dehydrated amorphous SiO2 with 1.4 free OH groups per nm² and strained, exposed Si atoms, (cyclopentadienyl)tris(dimethylamido)hafnium adsorbed, simulation cell cross-section 1.45 nm² | transition-state theory on ωB97M-V//r2SCAN+rVV10 (remark: not checked against measurements; one patch of a glass that a learned potential made; the adsorbed molecule has a nearly broken bond; the slab has a lower form) | Arrhenius activation energy of molecular desorption (250 °C) 3.57 eV | log10 of the rate constant of molecular desorption in s⁻¹ (150 °C) -19.3 | log10 of the rate constant of molecular desorption in s⁻¹ (250 °C) -11.1 | log10 of the rate constant of molecular desorption in s⁻¹ (350 °C) -5.6 | log10 of the rate constant of molecular desorption in s⁻¹ (450 °C) -1.7
low-density amorphous InGaZnO4 (4.75 g/cm³), O atom (neighbours Ga at 1.84 Å (which has 4 O), Zn at 1.89 Å (3 O), In at 2.09 Å (4 O); 2.82 Å from the defect) at an O vacancy (charge +2; the missing O was bonded to 1 In, 1 Ga and 1 Zn; nearest metals In at 2.3 Å, Zn at 2.4 Å, Ga at 2.7 Å, Zn at 2.9 Å and Zn at 3.5 Å), broadened by 1 eV, energy scale aligned to the experimental peak of ZnO | LAK with a full core hole on r2SCAN geometries (remark: such values missed their lab check; a learned potential made the glass; includes a lasting rearrangement of the glass) | onset of the O K-edge absorption (where the cross-section reaches 0.25 Mb) 531.94 eV | centroid of the O K-edge absorption (over 528 to 548 eV) 538.54 eV | peak energy of the O K-edge absorption (1st of 3 peaks) 533.0 eV | peak energy of the O K-edge absorption (2nd of 3 peaks) 535.4 eV | peak energy of the O K-edge absorption (3rd of 3 peaks) 537.4 eV
monoclinic HfO2 (space group P21/c), Se substituting for O, 3-fold Hf-coordinated O site, mean distance 2.08 Å, total magnetic moment 0 μB for q = +2 and 1 μB for q = +1 | HSE06 hybrid DFT (remark: it has rearranged away from the named sites; one charge is never the lowest (negative U); such values missed their lab check) | relaxation energy (charge +2, from the geometry of charge +1) 1.94 eV | Huang Rhys factor (charge +2, from the geometry of charge +1) 56 | effective phonon energy (charge +2, along the +2/+1 configuration coordinate) 32 meV | relaxation energy (charge +1, from the geometry of charge +2) 2.11 eV | Huang Rhys factor (charge +1, from the geometry of charge +2) 89 | effective phonon energy (charge +1, along the +2/+1 configuration coordinate) 21 meV
clean Si(100)-p(2×2) surface with asymmetric dimers, Si atom (in Cl3Si; bonded to 3 Cl, and to Si of the surface) of reacted SiCl4 (split into Cl3Si (on Si) and Cl (on Si)), adsorbed at a surface density of 0.85 × 10¹⁴ per cm² | HSE06 ΔSCF on r2SCAN+rVV10 geometries (remark: not checked against measurements; other products may be lower) | core-level Si 2p3/2 binding-energy shift (relative to Si bonded to 4 Cl in gaseous SiCl4) -2.83 eV
AlMeCl2 adsorbed on bare Ru(0001), associative (non-dissociative) adsorption at 0.99 nm⁻² | r2SCAN+rVV10 (remark: this method missed its lab check; counts from the monomer, though the vapour can be largely dimers; at best metastable, as a reacted form is lower in r2SCAN+rVV10) | adsorption energy (negative if bound) -2.56 eV